DFT results

Q: What does r²SCAN give for Mg2ZrAu (C2/m)?
A: The formation energy is -0.33 eV per atom.

Q: What does r²SCAN give for trigonal Cd4 Hg3 I2 Te6 (P3m1)?
A: The volume is 36.7 Å³ per atom.

Task: estimate the r²SCAN result for monoclinic B1 In9 (C2/m).
Answer: formation energy 0.04 eV per atom

Task: estimate the r²SCAN result for hexagonal Mg1 N4 V3 (P63/mmc).
Answer: volume 8.7 Å³ per atom